DFT results

Sr2Rh5B4 [Cmmm]
functional: DFT-PBEsol
ρ_calc: 7.88 g/cc
energy above the convex hull of competing phases: 223 meV per atom
total density of states (TDOS) at E_F: 0.31 per eV per atom

TaTiO2 [R-3m]
functional: SCAN
ρ_calc: 9.30 g/cc
total density of states (TDOS) at E_F: 0.44 per eV per atom